Calculated properties

Formula, Symmetry, System, Functional, Remark, Result
adsorbed NCCN on Mo(110), -, -, RPBE//rev-vdW-DF2, the same calculation in rev-vdW-DF2 missed its lab check, "formation energy referenced to gas-phase NH3, CH4 and H2 3.34 eV"
SiI3OC(CH3)(CHC(CH3)(O)) adsorbed on Si-terminated NiSi2(111), -, -, detailed balance with unit sticking on r2SCAN+rVV10//rev-vdW-DF2, "the same calculation in rev-vdW-DF2 missed its lab check on binding energies; a lower, chelated state may have been missed", log10 k_des (s⁻¹) at 200 °C -2.6; log10 k_des (s⁻¹) at 300 °C 1.3; log10 k_des (s⁻¹) at 400 °C 4.0
CO2* → CO* + O* on the Al-terminated RuAl(100) surface, -, -, rev-vdW-DF2, this method missed its lab check, activation energy (E_a) relative to the adsorbed reactant state 0.96 eV; transition-state energy referenced to the vapour-phase reactant -0.71 eV
zinc-blende SiGe, F-43m, "P on Ge's site next to a vacancy of Si, an ordered alloy, in its lowest form at each charge", DD-r2SCAN, not checked against measurements, "(+/0) defect level above the top of the valence band 0.09 eV; rate of change with pressure of E_T − E_V for the (+1/0) level -21 meV/GPa; pressure dependence of the (+1/0) level depth below E_C, d(E_C − E_T)/dP 4 meV/GPa"
electron-impact dissociative attachment of PH2F gas forming PHF and H⁻, -, -, r2SCAN-D4//ωB97X-D3(BJ), not checked against measurements, reaction threshold energy from thermochemistry at 0 K 2.50 eV
monoclinic Ga2O3, -, "C_i, charge 0, on the O site with 3 Ga at 1.84 to 1.94 Å, atom: C with 1 O at 1.26 Å and 2 Ga at 1.94 to 1.97 Å, part of the defect", r²SCAN, -, ground-state q_Bader(C) 0.23 e
non-crystalline HfO2 with 6.7 surface OH groups per square nanometer, -, "reaction O-[C3H9Si]* + HfCpCl3 → O-Hf(C5H5)Cl2* + [C3H9Si]Cl (HfCpCl3 = trichloro(cyclopentadienyl)hafnium) at a full inhibitor layer of (dimethylamino)trimethylsilane (bound by SiMe3(NMe2) + H* → SiC3H9* + C2H7N; 2.5 per nm²), 1.19 nm² cell, gas at 10 Pa", transition-state theory on ωB97M-V//r2SCAN+rVV10, "not checked against measurements; from a constrained structure, not a true saddle; one patch of a glass that a learned potential made; the products lie above the transition state; with estimated vibrations", "log10(r_net / s⁻¹) per site at 150 °C, competing reactions neglected -0.4; log10(r_net / s⁻¹) per site at 250 °C, competing reactions neglected 0.3; log10(r_net / s⁻¹) per site at 350 °C, competing reactions neglected 0.6"
the reaction Ir(MeCp)(chd)(g) + 41/3 O2(g) → Ir(s) + 12 CO2(g) + 25/6 H2(g) + 10/3 H2O(g), -, "chd: 1,3-cyclohexadiene", optB88-vdW//rev-vdW-DF2, "this method missed its lab check, putting depositions too far uphill", "reaction energy (electronic) -56.31 eV; Gibbs reaction energy at 200 °C, all gases at 1 bar each -59.36 eV; Gibbs reaction energy at 300 °C, all gases at 1 bar each -59.91 eV; Gibbs reaction energy at 400 °C, all gases at 1 bar each -60.49 eV"
SiO2 on Si(110), -, "Si dangling bond (backed by three Si, a centre of the Pb family) near the interface, 0.7 Å into the Si from interface 2, total charge 0, reaction: Si• + H2O → Si-OH + H", HSE, "one path at one site in one model; the bonds that change differ from those named; the released atom ends up bonded, not free; not checked against measurements", relative energy of the transition state (zero: separated neutral dangling bond and H2O gas molecule) 1.33 eV
hafnium zirconium oxide (HfZrO4), "Pc, No. 7", "(C_O + Mg_Hf) complex, polar orthorhombic phase, Hf and Zr in alternate (001) planes, charge +2, at a 3-fold site of O, C1 symmetry", HSE06 at r2SCAN's lattice, -, mean separation of the defect's carbon atom from 2 neighbouring oxygen atoms 1.298 Å
CH3N(CH2)CH3 adsorbed on Ni-terminated δ-Ni2Si(100) (axes b < a < c), -, -, rev-vdW-DF2, -, Bader net charge Q_ads -0.06 e; ΔΦ_ads at an area of 1.05 nm² per adsorbate -0.97 eV; highest unscaled harmonic adsorbate frequency ω_max 3031 cm^-1
bare W(110), -, "reaction Mo(cht)(CO)3 → Mo(cht)(CO)2* + CO* (Mo(cht)(CO)3 = tricarbonyl(cycloheptatriene)molybdenum) at a full inhibitor layer of 3-hexyne (bound by hexyne → C6H9* + ½ H2; 3.4 per nm²), 1.48 nm² cell", r2SCAN+rVV10, an unconfirmed saddle, "Bader atomic charge of the W atom taking part in the reaction, at the transition state 0.31 e; Bader atomic charge of the Mo atom taking part in the reaction, at the transition state 1.29 e; Bader atomic charge of the C atom taking part in the reaction, at the transition state 1.16 e"
"single Nb atom on free-standing graphene with a V4 pore formed by removing a C atom together with its three nearest neighbours, 6 rim atoms each capped by one H", -, at the transition state for passing through, r2SCAN+rVV10, -, E_def of the sheet 1.50 eV
antiparallel bilayer of WSi2N4 on MoSi2N4 in AbBcBbA CbBaBbC stacking, -, "sites lettered from the bottom, anions in capitals, strained to a common lattice", r2SCAN+rVV10, not checked against measurements, valence band maximum at the Γ point with respect to the top-surface vacuum level -5.228 eV; contribution of layer 1 from the bottom to the valence band maximum 3 %; contribution of layer 2 from the bottom to the valence band maximum 97 %; CBM energy at the K point referenced to the top-surface vacuum level -3.569 eV; layer 1 contribution to the CBM (layers counted from the bottom) 100 %; layer 2 contribution to the CBM (layers counted from the bottom) 0.00 %
α-cristobalite SiO2(101) with 4.9 single silanols per nm², -, "C atom (in a molecule with no bond to the surface; bonded to H, 2 C and Ru; one of 5 alike) of intact adsorbed (2,4-dimethylpentadienyl)(ethylcyclopentadienyl)ruthenium, coverage 0.61 per nm²", HSE06 ΔSCF on r2SCAN+rVV10 geometries, not checked against measurements, "core-level C 1s binding-energy shift (relative to C bonded to H, 2 C and Ru in gaseous Ru(EtCp)(dmpd), 1.43, 1.43 and 2.19 Å from its heavy neighbours) 0.37 eV"
non-crystalline InGaZnO4 carrying 6.9 OH per nm² of surface, -, "surface O atom (bonded to Mo of the adsorbate; 1.9 Å above the adsorbate-free surface's top heavy atom) beside reacted MoF6 (turned into F6MoO (with O from the slab, on In and Zn)), coverage 0.86 per nm²", r2SCAN ΔSCF on r2SCAN+rVV10 geometries, "its lab check passed, but had no case like this; one small patch, and a learned potential made the glass; the surface is metastable, as it has a lower form; other products may be lower", O 1s initial-state shift vs. the substrate line 2.20 eV
3C-SiC, F-43m, "Na on Si's site, neutral, 3 unpaired electrons, 1e20 defects/cm³", HSE06 (partly with r2SCAN force constants) + T-matrix and Boltzmann transport, "the same calculation in r2SCAN missed its lab check; leaves out scattering by the defect's spin or reorientation; the change in the bonds probably reaches beyond the atoms calculated; from a small supercell, whose images affect the defect strongly", ⟨τ_ph-def⁻¹⟩ at 2 THz 0.57 ns⁻¹; ⟨τ_ph-def⁻¹⟩ at 3 THz 3.8 ns⁻¹; ⟨τ_ph-def⁻¹⟩ at 4 THz 26 ns⁻¹; ⟨τ_ph-def⁻¹⟩ at 6 THz 170 ns⁻¹; ⟨τ_ph-def⁻¹⟩ at 8 THz 120 ns⁻¹; ⟨τ_ph-def⁻¹⟩ at 12 THz 110 ns⁻¹
Ni, "Fm-3m, No. 225", "C_i, ferromagnetic, under 1 bar each of CH4 and H2, if no compound forms", r2SCAN on rescaled RPBE geometries, the same calculation in RPBE missed its lab check on heats of solution; this functional tends to overestimate metals' moments, common logarithm of the equilibrium C-to-host atom ratio in solid solution at 100 °C -22.4; common logarithm of the equilibrium C-to-host atom ratio in solid solution at 400 °C -10.1; common logarithm of the equilibrium C-to-host atom ratio in solid solution at 800 °C -4.2
"AlN(0001), with NH2 on three in four of the top Al atoms and NH3 on the rest", -, "surface N atom (bonded to 2 H and Al, and to B of the adsorbate; donating 3 H bonds to N; 0.2 Å above the adsorbate-free surface's top heavy atom) beside intact adsorbed BCl3, coverage 1.00 per nm²", HSE06 ΔSCF on r2SCAN+rVV10 geometries, "its lab check passed, but had no case like this; the slab has an unscreened polarization field; the slab's own field lowers the top's lines by roughly 0.55 eV against the substrate's", BE(N 1s) relative to E_vac of the surface prior to adsorption (single-line experimental calibration) 402.74 eV; ΔE_B(N 1s) relative to the substrate line 1.98 eV
O-site F dopant in amorphous InGaZnO (In/Ga/Zn = 1/3/6), -, "at an O site originally bonded to Ga at 1.85 Å, Zn at 1.96 Å, Zn at 2.05 Å, In at 2.63 Å, Fermi level at the conduction band minimum, against ½F2 and ½O2", HSE06 (relaxed in HSE06), a learned potential made the glass; not checked against measurements; one site in one model, "E_form, charge state +1 -0.43 eV; E_form, charge state -1 0.34 eV"
H3PO4-promoted Si–N bond cleavage by H2O in aqueous solution at a Si(NH2)-NH corner of the silicon nitride model cage Si4(NH)6 (H on the other corners), -, "3 further explicit waters, etchant at 1 mol/L, associative path", LC-ωPBE-D3(BJ)/SMD//B3LYP-D4, this method missed its lab check, "free energy of the pre-reaction complex with respect to the isolated reactants at 25 °C -15.8 kJ mol⁻¹; first transition-state free energy referenced to the reactants at infinite separation (silicon–oxygen bond formation, 25 °C) -0.6 kJ mol⁻¹; Gibbs free energy of the intermediate (adduct) relative to the separated reactants at 25 °C -16.7 kJ mol⁻¹; free-energy change from the separated reactants to the second transition state (Si–N bond scission accompanied by hydrogen transfer) at 25 °C -13.5 kJ mol⁻¹; ΔG of the product complex vs. separated reactants (25 °C) -116.0 kJ mol⁻¹"
corundum (Al2O3), -, "C_Al, charge +1, C3 symmetry, local vibrational mode: the highest of 2, 2-fold degenerate", RPBE at r2SCAN's lattice, "its lab check passed, but had no case like this", harmonic wavenumber 1375 cm^-1
gaseous Ta(OEt)⁺, -, "quartet, cation of: ethoxotantalum", PBE0-D3(BJ)//ωB97X-D3(BJ), "the doublet is spin-contaminated, so the true gap may differ much; a ground state's spin is unsure", doublet–quartet electronic energy gap (E_D − E_Q) 0.27 eV
Pt-Al compound PtAl, "P213, No. 198", "self-supporting film (orientation (110), thickness 1.72 nm), 30 atomic layers, both faces Al-terminated and cut 0.65 Å above the next Al/Pt layer, 300 K, current along [1-10]", r²SCAN, not checked against measurements, Sharvin conductance per unit width with E_F shifted by -0.2 eV 7.20 G₀/nm; Sharvin conductance per unit width with E_F shifted by -0.1 eV 7.65 G₀/nm; Sharvin conductance per unit width with E_F shifted by +0.1 eV 8.15 G₀/nm; Sharvin conductance per unit width with E_F shifted by +0.2 eV 7.39 G₀/nm
Σ83 (119)[1-10] symmetric tilt grain boundary in rock-salt TaC, -, -, GGA-PBEsol, not checked against measurements, "work of separation, W_sep 2.40 J/m2"
(0001)-oriented β-Si3N4 surface functionalized with chlorine at 6.0 atoms/nm² and NH at 6.0 groups/nm², -, "reaction Cl* + SiMe3(NMe2) → NMe2* + SiMe3Cl (SiMe3(NMe2) = (dimethylamino)trimethylsilane), 1.50 nm² cell, gas at 10 Pa", transition-state theory on HSE06-D3(BJ)//r2SCAN+rVV10, r2SCAN+rVV10 missed its lab check on sticking probabilities; the saddle covers only part of the step, "log10(r_net / s⁻¹) per site at 150 °C, competing reactions neglected -45.6; log10(r_net / s⁻¹) per site at 250 °C, competing reactions neglected -37.7; log10(r_net / s⁻¹) per site at 350 °C, competing reactions neglected -32.4; log10(r_net / s⁻¹) per site at 450 °C, competing reactions neglected -28.5"
HfCl3, P63/mcm, -, rev-vdW-DF2, has imaginary modes; open d shells are described poorly without a U, "highest phonon wavenumber, LO-TO splitting not included 321 cm^-1; phonon zero-point energy 0.030 eV/atom; phonon entropy at 298 K per mole of formula units 148.3 J/(mol K)"
bare Ru(0001) surface, -, "N atom (in C8H24N4Ta; bonded to 2 C and Ta, and to Ru of the surface; N-C 1.46 to 1.47 Å, N-Ta 2.08 Å, N-surface Ru 2.25 Å) of reacted Ta(NMe2)5 (split into C8H24N4Ta (on Ru) and C2H6N (on Ru)), coverage 0.99 per nm²", RPBE ΔSCF on r2SCAN+rVV10 geometries, "its lab check passed, but had no case like this; other products may be lower", "N 1s binding energy (referenced to the Fermi level, calibrated to one measured line) 398.94 eV"
reaction CHCC* → CCC* + H* on Si-terminated ZrSi2(021) (axes c < a < b), -, -, r2SCAN+rVV10//rev-vdW-DF2, not checked against measurements, "reaction energy E_rxn, non-interacting separate adsorbates 0.39 eV"
"aniline adsorbed on Si(111), with one Cl on each top Si atom", -, "coverage 0.87 per nm², intact", r2SCAN+rVV10, -, sum of the net atomic Bader charges over the adsorbate 0.03 e; adsorbate-induced shift of the vacuum level 0.27 eV
the gas-phase reaction BiH2I → BiH + HI, -, -, transition-state theory on r2SCAN-D4//ωB97M-V, not checked against measurements; the products need a change of spin, lg(k∞/s⁻¹) at T = 200 °C 0.5; lg(k∞/s⁻¹) at T = 300 °C 2.8; lg(k∞/s⁻¹) at T = 400 °C 4.5
Ge–Ge bond cleavage by water in the Ge cluster model Ge(OH)3-GeH3 in the aqueous phase, -, "3 further explicit waters, in pure water, associative path", PBE0-D3(BJ)/SMD//B3LYP-D4, "this method missed its lab check; in ωB97M-V/SMD it lies below a neighboring minimum, so is no barrier from that side", "ΔG‡(TS1) relative to separated reactants (Ge–O formation + 2 H transfers, 25 °C) 77.2 kJ mol⁻¹"